| compound | space group | lab value | method | result |
|---|---|---|---|---|
| Li4CrF7 | F-43m | - | r2SCAN+U shifted to the HSE06 gap | RI (long-wavelength limit) 1.38; high-frequency dielectric constant 1.91; index of refraction n for 589 nm light 1.39; V-number 78; direct absorption onset at α = 1 μm⁻¹ 8.13 eV; theoretical E_onset − E_g 2.45 eV |
| Na2BiMoF8 | P2/m | - | r2SCAN+U shifted to the HSE06 gap | RI (long-wavelength limit) 1.66; high-frequency dielectric constant 2.76; index of refraction n for 589 nm light 1.69; long-wavelength birefringence 0.057; birefringence (λ = 589 nm) 0.061; direct absorption onset at α = 1 μm⁻¹ 4.63 eV |
| In₃O₃(PO₄) | R3m | - | r2SCAN shifted to the HSE06 gap | RI (long-wavelength limit) 1.77; high-frequency dielectric constant 3.12; index of refraction n for 589 nm light 1.80; long-wavelength birefringence 0.030; birefringence (λ = 589 nm) 0.031; V-number 35 |
| Ba₅Y₈Ni₄O₂₁ | I4/m | - | r2SCAN+U shifted to the HSE06 gap | RI (long-wavelength limit) 2.00; high-frequency dielectric constant 3.99; index of refraction n for 589 nm light 2.04; long-wavelength birefringence 0.018; birefringence (λ = 589 nm) 0.020; V-number 36 |
| Cs₄UCl₇ | C2/m | - | r2SCAN+U shifted to the HSE06 gap | RI (long-wavelength limit) 1.63; high-frequency dielectric constant 2.66; index of refraction n for 589 nm light 1.67; long-wavelength birefringence 0.008; birefringence (λ = 589 nm) 0.025; V-number 13 |
| CaAgTeBr | R3̄m | - | r2SCAN+rVV10 shifted to the HSE06 gap | RI (long-wavelength limit) 2.37; high-frequency dielectric constant 5.64; index of refraction n for 589 nm light 2.56; long-wavelength birefringence 0.032; birefringence (λ = 589 nm) 0.032; direct absorption onset at α = 1 μm⁻¹ 2.67 eV |
| EuZr(BO3)2 | R-3 | - | r2SCAN shifted to the HSE06 gap | RI (long-wavelength limit) 1.86; high-frequency dielectric constant 3.47; index of refraction n for 589 nm light 1.96; long-wavelength birefringence 0.024; birefringence (λ = 589 nm) 0.018; direct absorption onset at α = 1 μm⁻¹ 2.67 eV |
| TlGdW₂O₈ | P3̄m1 | - | r2SCAN shifted to the HSE06 gap | RI (long-wavelength limit) 1.83; high-frequency dielectric constant 3.36; index of refraction n for 589 nm light 1.87; long-wavelength birefringence 0.045; birefringence (λ = 589 nm) 0.045; V-number 34 |
| AsSeBr | P21/m | - | r2SCAN+rVV10 shifted to the HSE06 gap | RI (long-wavelength limit) 3.20; high-frequency dielectric constant 10.2; index of refraction n for 589 nm light 3.89; long-wavelength birefringence 0.485; birefringence (λ = 589 nm) 0.967; direct absorption onset at α = 1 μm⁻¹ 1.72 eV |
| Hg₂F₅ | P1̄ | - | r2SCAN shifted to the HSE06 gap | RI (long-wavelength limit) 2.26; high-frequency dielectric constant 5.10; index of refraction n for 589 nm light 2.34; long-wavelength birefringence 0.806; birefringence (λ = 589 nm) 1.812; direct absorption onset at α = 1 μm⁻¹ 1.68 eV |
| AgCuGa2O4 | P-6m2 | - | r2SCAN shifted to the HSE06 gap | RI (long-wavelength limit) 2.16; high-frequency dielectric constant 4.68; index of refraction n for 589 nm light 2.24; long-wavelength birefringence 0.142; birefringence (λ = 589 nm) 0.174; direct absorption onset at α = 1 μm⁻¹ 3.95 eV |
| YVN₂ | P6₃/mmc | - | r2SCAN shifted to the HSE06 gap | RI (long-wavelength limit) 4.42; high-frequency dielectric constant 19.5; index of refraction n for 589 nm light 4.11; long-wavelength birefringence 0.982; birefringence (λ = 589 nm) 0.662; direct absorption onset at α = 1 μm⁻¹ 0.87 eV |
| KLiZnCl4 | P21/m | - | r2SCAN+rVV10 shifted to the HSE06 gap | RI (long-wavelength limit) 1.67; high-frequency dielectric constant 2.77; index of refraction n for 589 nm light 1.69; long-wavelength birefringence 0.027; birefringence (λ = 589 nm) 0.028; V-number 47 |
| ZnScMo₃O₈ | Cc | - | r2SCAN+U shifted to the HSE06 gap | RI (long-wavelength limit) 2.30; high-frequency dielectric constant 5.31; index of refraction n for 589 nm light 2.29; long-wavelength birefringence 0.260; birefringence (λ = 589 nm) 0.190; direct absorption onset at α = 1 μm⁻¹ 1.66 eV |
| RbCu₂AuS₂ | C2/m | - | r2SCAN+rVV10 shifted to the HSE06 gap | RI (long-wavelength limit) 2.36; high-frequency dielectric constant 5.59; index of refraction n for 589 nm light 2.61; long-wavelength birefringence 0.407; birefringence (λ = 589 nm) 0.635; direct absorption onset at α = 1 μm⁻¹ 2.63 eV |
| BaAgScSe₃ | Cmcm | - | r2SCAN+rVV10 shifted to the HSE06 gap | RI (long-wavelength limit) 2.69; high-frequency dielectric constant 7.23; index of refraction n for 589 nm light 3.00; long-wavelength birefringence 0.112; birefringence (λ = 589 nm) 0.192; direct absorption onset at α = 1 μm⁻¹ 2.01 eV |
| C8H5ClN2O | P21/c | - | r2SCAN+rVV10 shifted to the HSE06 gap | RI (long-wavelength limit) 1.95; high-frequency dielectric constant 3.80; index of refraction n for 589 nm light 2.07; long-wavelength birefringence 0.247; birefringence (λ = 589 nm) 0.311; V-number 9.3 |
| C15H9F5N2O3 | P-1 | - | r2SCAN+rVV10 shifted to the HSE06 gap | RI (long-wavelength limit) 1.76; high-frequency dielectric constant 3.09; index of refraction n for 589 nm light 1.82; long-wavelength birefringence 0.284; birefringence (λ = 589 nm) 0.354; V-number 15 |
| Sb₂TeSe₂ | R3m | - | r2SCAN+rVV10 shifted to the HSE06 gap | RI (long-wavelength limit) 5.26; high-frequency dielectric constant 27.7; index of refraction n for 589 nm light 5.41; long-wavelength birefringence 0.540; birefringence (λ = 589 nm) 1.214; direct absorption onset at α = 1 μm⁻¹ 0.65 eV |
| Ra3Y2Cu2PtO10 | C2/m | - | r2SCAN shifted to the HSE06 gap | RI (long-wavelength limit) 2.07; high-frequency dielectric constant 4.28; index of refraction n for 589 nm light 2.12; long-wavelength birefringence 0.117; birefringence (λ = 589 nm) 0.147; V-number 26 |
| CaSi(PO4)2 | P-3 | - | r2SCAN shifted to the HSE06 gap | RI (long-wavelength limit) 1.66; high-frequency dielectric constant 2.77; index of refraction n for 589 nm light 1.67; long-wavelength birefringence 0.007; birefringence (λ = 589 nm) 0.007; V-number 84 |
| NaNbAs2O7 | P1 | - | r2SCAN shifted to the HSE06 gap | RI (long-wavelength limit) 1.89; high-frequency dielectric constant 3.59; index of refraction n for 589 nm light 1.94; long-wavelength birefringence 0.136; birefringence (λ = 589 nm) 0.160; V-number 28 |
| Li₆OsN₄ | P4₂/nmc | - | r2SCAN shifted to the HSE06 gap | RI (long-wavelength limit) 2.59; high-frequency dielectric constant 6.73; index of refraction n for 589 nm light 1.67; long-wavelength birefringence 0.394; birefringence (λ = 589 nm) 0.007; direct absorption onset at α = 1 μm⁻¹ 1.27 eV |
| Al(SH)Se | Cm | - | r2SCAN+rVV10 shifted to the HSE06 gap | RI (long-wavelength limit) 2.14; high-frequency dielectric constant 4.56; index of refraction n for 589 nm light 2.21; long-wavelength birefringence 0.084; birefringence (λ = 589 nm) 0.091; V-number 21 |
| TlBi(CO₃)₂ | C2/c | - | r2SCAN shifted to the HSE06 gap + SOC | RI (long-wavelength limit) 1.94; high-frequency dielectric constant 3.75; index of refraction n for 589 nm light 1.99; long-wavelength birefringence 0.161; birefringence (λ = 589 nm) 0.179; V-number 25 |
| Ca₂AlTiSi₂O₉F | P1̄ | - | r2SCAN shifted to the HSE06 gap | RI (long-wavelength limit) 1.80; high-frequency dielectric constant 3.23; index of refraction n for 589 nm light 1.83; long-wavelength birefringence 0.083; birefringence (λ = 589 nm) 0.096; V-number 36 |
| Cs₂SeF₆ | P3̄m1 | - | r2SCAN shifted to the HSE06 gap | RI (long-wavelength limit) 1.65; high-frequency dielectric constant 2.71; index of refraction n for 589 nm light 1.67; long-wavelength birefringence 0.016; birefringence (λ = 589 nm) 0.015; V-number 36 |
| AgSbS₂ | P2/c | AgSbS2 (miargyrite, C2/c): size of the birefringence 0.45 (at 589 nm) | r2SCAN shifted to the HSE06 gap | RI (long-wavelength limit) 3.44; high-frequency dielectric constant 11.8; index of refraction n for 589 nm light 3.98; long-wavelength birefringence 0.555; birefringence (λ = 589 nm) 1.068; direct absorption onset at α = 1 μm⁻¹ 1.35 eV |
| Cs2SnI2Cl4 | I4/mmm | - | r2SCAN+rVV10 shifted to the HSE06 gap | RI (long-wavelength limit) 1.90; high-frequency dielectric constant 3.60; index of refraction n for 589 nm light 1.98; long-wavelength birefringence 0.123; birefringence (λ = 589 nm) 0.176; direct absorption onset at α = 1 μm⁻¹ 2.55 eV |
| CaAgGaF₆ | P3̄1c | - | r2SCAN shifted to the HSE06 gap | RI (long-wavelength limit) 1.48; high-frequency dielectric constant 2.20; index of refraction n for 589 nm light 1.49; long-wavelength birefringence 0.021; birefringence (λ = 589 nm) 0.022; V-number 75 |
| Rb₄U₃O₈(AsO₄)₂ | P2₁/m | - | r2SCAN shifted to the HSE06 gap + SOC | RI (long-wavelength limit) 1.79; high-frequency dielectric constant 3.22; index of refraction n for 589 nm light 1.83; long-wavelength birefringence 0.053; birefringence (λ = 589 nm) 0.034; V-number 25 |
| C20H8F10O4 | P-1 | - | r2SCAN+rVV10 shifted to the HSE06 gap | RI (long-wavelength limit) 1.75; high-frequency dielectric constant 3.05; index of refraction n for 589 nm light 1.82; long-wavelength birefringence 0.233; birefringence (λ = 589 nm) 0.304; V-number 12 |